Crystal & Space group & Theory & ΔE$_f$ [eV atom⁻¹] \\
\hline
ZnNiP & F-43m & WC & -0.19 \\